{"compound": "K2Sb4S7", "space_group": "No. 15", "method": "DFT (r2SCAN)", "electronic contribution to the dielectric constant from r2SCAN": 6.58}
{"compound": "Cr2Ru", "space_group": "No. 139", "method": "DFT (PBEsol)", "modulus of rigidity [GPa]": 100, "modulus of elasticity [GPa]": 269}
{"compound": "Sr2BiRhO6(001) surface", "space_group": "No. 12", "method": "DFT (r2SCAN)", "surface formation energy [J/m^2]": 0.95}
{"compound": "Cu2MgSiTe4", "space_group": "No. 121", "system": "temperature: 300, bands: hse06, carriers: electrons, doping: 19", "method": "r2SCAN's bands fitted to HSE06's (with spin-orbit coupling)", "band-gap energy of the bands employed, from HSE06 with spin-orbit coupling (SOC) [eV]": 1.45}
{"compound": "Ba2La3NdCu2O10", "space_group": "Amm2", "method": "Boltzmann equation in r2SCAN+rVV10", "relative coherence contribution to the lattice thermal conductivity at 300 K (dispersion-corrected r2SCAN) [%]": 15.4, "mean phonon Γ/ω (r2SCAN+vdW, 300 K) [%]": 2.6}
{"compound": "HoNiCu4(11-20) surface", "space_group": "No. 187", "system": "spin-paired calculation", "method": "DFT (PBEsol)", "surface formation energy [J/m^2]": 1.77}
{"compound": "Lu6Ge4O17", "space_group": "No. 13", "method": "hybrid DFT (HSE06)", "calculated band-gap energy [eV]": 5.38}
{"compound": "Nb3S4", "space_group": "P63/m", "method": "DFT (r2SCAN)", "net transport spin polarization along the majority-spin direction [%]": 0.00, "smallest principal value of the plasma frequency tensor [eV]": 0.86, "maximum directional plasma frequency ωp,max [eV]": 2.73, "resistivity–mean free path product [10⁻¹⁶ Ω m²]": 40.7, "best-axis resistivity scaling figure of merit ρ0 × λ [10⁻¹⁶ Ω m²]": 18.1, "resistivity times electron mean free path along the axis where the product is largest [10⁻¹⁶ Ω m²]": 108.6}
{"compound": "defect chalcopyrite CdGa2Te4", "space_group": "No. 82", "method": "at 0 K, r2SCAN", "maximum clamped Pockels coefficient r^S [pm/V]": 6.77, "largest clamped electro-optic figure of merit n³r/ε with ε along the field [pm/V]": 14.83, "maximum clamped electro-optic figure of merit n³r [pm/V]": 168.6}
{"compound": "Sc4NiAu3(214) surface", "space_group": "No. 123", "system": "spin-paired calculation", "method": "DFT (r2SCAN)", "electron work function [eV]": 3.46}
{"compound": "olivine-type LiInGeO4", "method": "DFT (r2SCAN)", "bulk modulus B [GPa]": 104}
{"compound": "ternesite (Ca5Si2O8(SO4))", "method": "hybrid DFT (HSE06)", "calculated direct band gap [eV]": 6.22}
{"compound": "monoclinic GeAs", "space_group": "C2/m", "method": "r2SCAN+rVV10", "r2SCAN-BTE κl ∥ a at 300 K [W m-1 K-1]": 4.97, "lattice thermal conductivity along the b axis at 300 K (BTE, r2SCAN) [W m-1 K-1]": 29.38, "κL,c(300 K) from DFT (r2SCAN) + phonon BTE [W m-1 K-1]": 6.52, "MFP below which phonons contribute 50% of κ_lat at 300 K (r²SCAN, BTE) [nm]": 86.9, "Tr(κL)/3 of the isotopically pure material at 300 K (BTE, r2SCAN functional) [W m-1 K-1]": 15.11, "Γ_4ph/Γ_total of heat-carrying phonons at 300 K (r2SCAN, BTE) [%]": 7.0}
{"compound": "RbLiCdTe2", "space_group": "No. 119", "method": "DD-r2SCANH with spin-orbit coupling", "calculated band-gap energy [eV]": 2.68}
{"compound": "Hf3SnO8", "space_group": "No. 1", "method": "r2SCANh", "calculated direct band gap [eV]": 5.25, "theoretical density [g/cc]": 9.34, "energy above the convex hull of competing phases [meV atom⁻¹]": 35}
{"compound": "BiNbO4(001) surface", "space_group": "No. 2", "method": "DFT (r2SCAN)", "ionisation energy [eV]": 7.06}
{"compound": "T2-MgAl2C2", "method": "DFT (r2SCAN)", "lattice thermal conductivity along the most conductive direction at 300 K (BTE, r2SCAN) [W m-1 K-1]": 21.95}
{"compound": "TaMn2Pt9", "space_group": "No. 123", "method": "r2SCAN, with independent particles", "extinction coefficient κ of the film at a wavelength of 248 nm": 2.66, "optical constant n of the film at a wavelength of 248 nm": 1.35}
{"compound": "BaZnO2", "space_group": "No. 152", "method": "DFT (r2SCAN)", "modulus of rigidity [GPa]": 37, "modulus of elasticity [GPa]": 97}
{"compound": "CaCl2", "space_group": "Pbcn", "system": "(111) surface", "method": "DFT (r2SCAN)", "surface formation energy [J/m^2]": 0.31}
{"compound": "MgZr5N6", "space_group": "No. 12", "method": "isotropic Eliashberg theory in r2SCAN", "superconducting Tc within the isotropic approximation to Eliashberg theory [K]": 6.6}
{"compound": "MgGa2Te4", "space_group": "No. 82", "method": "perturbation theory (r2SCAN)", "high-frequency dielectric constant used as input to AMSET": 7.7}
{"compound": "ZnAl5", "space_group": "No. 164", "method": "DFT (r2SCAN)", "hyperbolic window width ΔE [eV]": 0.00, "C* (CIE L*C*h)": 1, "lightness in CIE L*a*b* colour space": 96, "redness (a*)": -1, "b* component in CIE L*a*b* color space": 0.0, "plasma energy (minimum over polarisation directions) [eV]": 9.75}
{"compound": "I-Cu2MoS4", "method": "r2SCAN+rVV10", "modulus of rigidity [GPa]": 22, "modulus of elasticity [GPa]": 54}
{"compound": "VOs", "space_group": "No. 221", "method": "DFT (r2SCAN)", "TD-DFT optical penetration depth δp at λ = 30.4 nm [nm]": 17.0, "TD-DFT optical penetration depth δp at λ = 58.4 nm [nm]": 5.0, "R(30.4 nm) from TDDFT [%]": 0.60, "R(58.4 nm) from TDDFT [%]": 27.6}
{"compound": "Cd2SeS", "space_group": "P3m1", "system": "temperature: 300, mass of: S, mass: 79.0", "method": "Boltzmann equation in r2SCAN, with S's mass set to 79", "κl,avg (300 K, BTE, r2SCAN, mass of one element modified) [W m-1 K-1]": 7.22, "maximum directional κL at 300 K from the r2SCAN phonon Boltzmann transport equation with one element's mass modified [W m-1 K-1]": 7.23, "lattice thermal conductivity along the least conductive direction at 300 K (BTE, r2SCAN, one element's atomic mass modified) [W m-1 K-1]": 7.21, "r2SCAN-BTE phonon thermal conductivity anisotropy factor (highest/lowest direction) at 300 K after changing the atomic mass of one element": 1.00, "direction-averaged κL at 300 K without isotope scattering (r2SCAN phonon BTE, modified atomic mass for one element) [W m-1 K-1]": 7.34, "mean fractional linewidth ⟨Γ/ω⟩ at T = 300 K from the phonon BTE (r2SCAN, one element assigned a different mass) [%]": 2.49}
{"compound": "CdZn3O4", "space_group": "No. 156", "method": "DFT (r2SCAN)", "r2SCAN-BTE κl ∥ a at 300 K [W m-1 K-1]": 15.33, "lattice thermal conductivity along the b axis at 300 K (BTE, r2SCAN) [W m-1 K-1]": 15.33, "κL,c(300 K) from DFT (r2SCAN) + phonon BTE [W m-1 K-1]": 7.17, "MFP below which phonons contribute 50% of κ_lat at 300 K (r²SCAN, BTE) [nm]": 29.8, "Tr(κL)/3 of the isotopically pure material at 300 K (BTE, r2SCAN functional) [W m-1 K-1]": 13.37, "Γ_4ph/Γ_total of heat-carrying phonons at 300 K (r2SCAN, BTE) [%]": 16.0}
{"compound": "Sn2OF5", "space_group": "C2/m", "method": "r2SCAN+rVV10", "magnetization M [Bohr magnetons per atom]": 0.00}
{"compound": "antiperovskite Sc3AlC(110) surface", "method": "DFT (r2SCAN)", "electron work function [eV]": 2.46}
{"compound": "WAlB(170) surface", "space_group": "No. 63", "method": "DFT (r2SCAN)", "surface formation energy [J/m^2]": 2.17}
{"compound": "Ac4N3", "space_group": "No. 166", "method": "DFT (r2SCAN)", "magnetization M [Bohr magnetons per atom]": 0.00}
{"compound": "Sc7Ru2Te2(011) surface", "space_group": "No. 44", "method": "DFT (r2SCAN)", "surface formation energy [J/m^2]": 0.83}